First-principles data

r2SCAN+rVV10 gives Ag2BeSiS4 (I-4) a share of the equilibrium shape on {001} of 1 %.